We ran HSE on N_{C} (site 2 of 5) in TiSi3TaC5 (P3m1) (1 of 20 replaced) (remark: doubtful: it includes the strain energy of another functional's geometry) and found that its energy of substitution is -1.44 eV.
We ran GGA-PBEsol on Ir2Co2PbGeO12 (P31m) and found that its density of electronic states g(E) within roughly 0.4 eV on either side of the Fermi level is 0.649 states/eV per atom, its spin polarization around the Fermi energy is -13.91 % and its largest on-site spin moment is 0.291 μB.
We ran HSE06+D3(BJ) on a neutral Te vacancy (6-fold site) in TaTe5 (Cmcm) (36-atom cell) and found that its density of electronic states g(E) within roughly 0.4 eV on either side of the Fermi level is 0.313 states/eV per atom.
We ran LDA on the IrGe(100) surface (Pnma) (13.9-Å-thick slab) and found that its density of electronic states g(E) within roughly 0.2 eV on either side of the Fermi level is 0.553 states/eV per atom.
When Cl_{S} (site 3 of 4) in a sheet of Sn3GeS4Se4 (1 of 12 replaced) is calculated with GGA-PBEsol (remark: doubtful), the E_vac − E_F is 5.35 eV.
We ran PBEsol+D3 on neutral V_{Ga} (site 1 of 2) in NaAgGa2S4 (I-4) (32-site supercell, all Δμ = 0 relative to the elemental phases) (remark: doubtful: it includes the strain energy of another functional's geometry) and found that its energy of formation is 5.52 eV.
When neutral V_{Hf} in Mg2HfSnO6 (R3) (40-atom simulation cell) is calculated with optB88-vdW, the computed max. energy gap near E_F is 3.232 eV and the computed E_LUMO − E_HOMO is 0.000 eV.
When W substituting for Hf in Hf4Co7Ge6 (Im-3m) (1 in 8) is calculated with r²SCAN (remark: doubtful: the cells may be in different spin or electronic states, so their differences needn't come from the stated change), the unit-cell parameter a is 7.769 Å, the average of the 12 shortest interatomic distances from the doping site is 2.737 Å and the ΔV/V (per-atom volumes) is -0.412 %.
When a neutral Pd vacancy in Pt2PdNi9 (P4/mmm) (48-atom cell) is calculated with r²SCAN, the density of electronic states g(E) within roughly 0.4 eV on either side of the Fermi level is 1.075 states/eV per atom, the spin polarization around the Fermi energy is -71.35 %, the net spin magnetisation per cell is 32.9 μB and the largest on-site spin moment is 0.879 μB.
We ran r²SCAN+SOC on the La2BiTe(110) surface (I4_1/amd) (9.2-Å-thick slab) and found that its E_vac − E_F is 3.05 eV.
When the (100) surface of K2PtH4 (P42/mnm) (5.6 Å film) is calculated with HSE, the computed electronic band gap is 4.21 eV.
When Ba8SiGeBr8 (P-1) is calculated with HSE, the average volume per atom is 44.3 Å3/atom.
We ran r²SCAN on Ti2Cr2CuTe8 (Imm2) and found that its density of electronic states g(E) within roughly 0.4 eV on either side of the Fermi level is 0.322 states/eV per atom, its spin polarization around the Fermi energy is 20.20 %, its largest on-site spin moment is 3.205 μB and its enthalpy of mixing ΔH_mix from the F-43m end members Ti4CuTe8 and Cr4CuTe8 is -9.796 meV/atom.
When Ir_{Rh} in TaRhCu4 (F-43m) (1 of 4 replaced) is calculated with r²SCAN, the energy of substitution is -0.09 eV.
When Fe_{Ni} (site 3 of 3) in Pt6Ni5Si (C2/m) (1 of 15 replaced) is calculated with r²SCAN (remark: doubtful: the run may have ended in a false, metastable or unconverged electronic or spin state), the energy of substitution is -0.63 eV.
When In_{Cd} (next to 1 Se and 3 Te) in CdHgSeTe (P2) (1 of 6 replaced) is calculated with HSE, the computed max. energy gap near E_F is 0.230 eV and the computed E_LUMO − E_HOMO is 0.000 eV.